DFT results

r2SCAN+rVV10 gives Fe2Ga2Se5 (P-3m1) (remark: not the ground state; doubtful) an electronic density of states near the Fermi level (within about 0.2 eV) of 0.612 states/eV per atom. DFT-LDA predicts that CoAg₂Cu₂ (No. 139) has a C13 of 160.3 GPa, a C33 of 180.8 GPa, a C44 of 80.31 GPa, a max. atomic spin moment ms of 1.367 μ_B, a magnetocrystalline anisotropy energy E_MCA (positive favors an easy axis) of 0.050 meV atom⁻¹ and a magnetocrystalline anisotropy energy density (positive for an easy axis) of 0.623 MJ/m³.